DFT results

When CuYbSi in P6$_3$/mmc is calculated with r²SCAN, the density ρ is 7.84 g cm⁻³, the E$_{compound}$ − E$_{competing}$ phases is -39 meV/atom, the cohesive energy of the solid is 4.10 eV per atom and the DOS at E$_F$ is 1.58 per eV per atom. Experimentally, LiBr (Fm-3m) has a cohesive energy of 622.48 kJ/mol, or 3.2258 eV per atom (298.15 K, atomisation enthalpy at 298 K). Experimentally, LiBr (NaCl structure, Fm-3m) has a density of 3.464 g/cm³. When zinc-blende lithium bromide is calculated with r²SCAN, the density ρ is 2.88 g cm⁻³, the E$_{compound}$ − E$_{competing}$ phases is -919 meV/atom and the cohesive energy of the solid is 3.19 eV per atom. We ran r2SCAN+U+rVV10 on Ti$_2$TeCl$_4$ in C2/c and found that its density ρ is 3.29 g cm⁻³ and its E$_{compound}$ − E$_{competing}$ phases is 89 meV/atom. In experiments on AlCuSiTe4 (tetragonal), the density is 4.86 g/cm³ (calculated from X-ray cell). When AlCuSiTe$_4$ in I$\bar{4}$ is calculated with r2SCAN+rVV10, the density ρ is 5.24 g cm⁻³ and the cohesive energy of the solid is 3.51 eV per atom. When potassium tetrabromomercurate in Fd$\bar{3}$m is calculated with r2SCAN+rVV10, the density ρ is 3.90 g cm⁻³ and the cohesive energy of the solid is 2.53 eV per atom. We ran r2SCAN+rVV10 on MnZnNCl in P3m1 and found that its density ρ is 4.34 g cm⁻³, its E$_{compound}$ − E$_{competing}$ phases is 186 meV/atom, its cohesive energy of the solid is 3.49 eV per atom and its DOS at E$_F$ is 0.08 per eV per atom. When La4C2I5 in C2/m is calculated with r2SCAN+rVV10, the density ρ is 5.64 g cm⁻³, the cohesive energy of the solid is 4.99 eV per atom and the DOS at E$_F$ is 0.17 per eV per atom. We ran PBE on BeYBN in P4/nmm and found that its density ρ is 4.65 g cm⁻³, its E$_{compound}$ − E$_{competing}$ phases is 102 meV/atom, its cohesive energy of the solid is 5.77 eV per atom and its DOS at E$_F$ is 0.20 per eV per atom. When trigonal cesium antimony bromide in P$\bar{3}$m1 is calculated with PBE, the density ρ is 3.95 g cm⁻³, the E$_{compound}$ − E$_{competing}$ phases is -71 meV/atom and the cohesive energy of the solid is 2.64 eV per atom. We ran PBE on AuCaLiGe in F$\bar{4}$3m and found that its density ρ is 6.88 g cm⁻³, its E$_{compound}$ − E$_{competing}$ phases is 105 meV/atom, its cohesive energy of the solid is 3.09 eV per atom and its DOS at E$_F$ is 0.079 per eV per atom. We ran r²SCAN on RhEuAs in Pnma and found that its density ρ is 9.22 g cm⁻³, its E$_{compound}$ − E$_{competing}$ phases is 57 meV/atom, its cohesive energy of the solid is 4.49 eV per atom and its DOS at E$_F$ is 0.86 per eV per atom. We ran PBE on SnPt$_2$Tm in Fm$\bar{3}$m and found that its density ρ is 14.49 g cm⁻³ and its DOS at E$_F$ is 0.47 per eV per atom. We ran r²SCAN on tetragonal MnCuAs in P4/nmm and found that its density ρ is 7.11 g cm⁻³, its cohesive energy of the solid is 3.50 eV per atom and its DOS at E$_F$ is 0.468 per eV per atom. We ran r2SCAN+D4 on Ga$_3$Ag$_2$Cl$_{13}$ in Cm and found that its density ρ is 2.91 g cm⁻³. We ran r2SCAN+rVV10 on Bi$_8$Mg$_9$ in R3m and found that its density ρ is 6.35 g cm⁻³, its E$_{compound}$ − E$_{competing}$ phases is 50 meV/atom and its cohesive energy of the solid is 2.38 eV per atom. When CdPt$_2$La$_2$H$_5$ in P4/mbm is calculated with r2SCAN+D4, the density ρ is 9.14 g cm⁻³ and the DOS at E$_F$ is 0.42 per eV per atom. When ZnLiRbS$_2$ in I$\bar{4}$m2 is calculated with PBE, the density ρ is 3.31 g cm⁻³, the E$_{compound}$ − E$_{competing}$ phases is -35 meV/atom and the cohesive energy of the solid is 3.07 eV per atom. We ran r²SCAN on GaIr$_4$Co$_2$W in P4/mmm (spin-paired calculation) and found that its density ρ is 17.76 g cm⁻³, its cohesive energy of the solid is 6.29 eV per atom and its DOS at E$_F$ is 0.585 per eV per atom. When FeCoSi in Imm2 is calculated with r²SCAN, the density ρ is 7.41 g cm⁻³, the E$_{compound}$ − E$_{competing}$ phases is 32 meV/atom, the cohesive energy of the solid is 5.04 eV per atom and the DOS at E$_F$ is 0.24 per eV per atom. We ran PBE on Zn$_2$Cr in P6/mmm and found that its density ρ is 7.03 g cm⁻³, its E$_{compound}$ − E$_{competing}$ phases is 93 meV/atom, its cohesive energy of the solid is 2.02 eV per atom and its DOS at E$_F$ is 0.08 per eV per atom. When MoSi2-type Ti2Pd in I4/mmm is calculated with PBE, the density ρ is 6.91 g cm⁻³, the E$_{compound}$ − E$_{competing}$ phases is -39 meV/atom, the cohesive energy of the solid is 5.21 eV per atom and the DOS at E$_F$ is 0.63 per eV per atom. When HfWN2 in P63/mmc is calculated with r²SCAN, the density ρ is 14.90 g cm⁻³, the cohesive energy of the solid is 6.93 eV per atom and the DOS at E$_F$ is 0.184 per eV per atom. We ran PBE on ordered Cs$_{0.5}$Na$_{0.5}$Sn in C2/c and found that its density ρ is 3.72 g cm⁻³, its E$_{compound}$ − E$_{competing}$ phases is 21 meV/atom and its cohesive energy of the solid is 2.30 eV per atom. We ran r2SCAN+rVV10 on ordered Cs$_{0.5}$Na$_{0.5}$Cl in Fm$\bar{3}$m and found that its density ρ is 3.24 g cm⁻³, its E$_{compound}$ − E$_{competing}$ phases is 212 meV/atom and its cohesive energy of the solid is 3.17 eV per atom.